DFT results

DFT-PBEsol run on orthorhombic RuRhNiAg (Cmm2) finished: volume per atom = 13.7 Å^3/atom
rev-vdW-DF2 run on monoclinic InSH (Pm) finished: CBM effective mass = 0.31 m_0
DFT (LDA) run on trigonal PdAuP2 (P-3m1), at a pressure of 2 GPa finished: mean density of states in a window of roughly ±0.2 eV centred on EF = 0.436 states/eV per atom, mean carrier speed at the Fermi energy = 6.138 10⁵ m/s
MACE-MPA-0 (machine-learned potential) run on Sr4In5La (P4/mmm) finished: volume per atom = 33.4 Å^3/atom